First-principles data

We ran HSE06 on substitutional nitrogen (N_O) near the interface in an amorphous HfO$_{2}$-on-InGaZn$_{4}$O$_{7}$ stack, both layers amorphous (0.2 Å into the amorphous InGaZn4O7 from interface 2, at a site bonded to 2 Hf + 1 Zn) (remark: one site in one model; the glass itself may hold the carrier; includes a wider rearrangement of the stack; not converged with the cell's size; this method missed its lab check) and found that its transition level above valence band of amorphous InGaZn4O7 (+4/+3) is 2.10 eV, its transition level below conduction band of amorphous InGaZn4O7 (+4/+3) is 0.37 eV, its transition level above valence band of amorphous HfO2 (+4/+3) is 2.12 eV, its transition level below conduction band of amorphous HfO2 (+4/+3) is 3.43 eV, its transition level above valence band of amorphous InGaZn4O7 (+3/+1) is 2.45 eV and its transition level below conduction band of amorphous InGaZn4O7 (+3/+1) is 0.03 eV.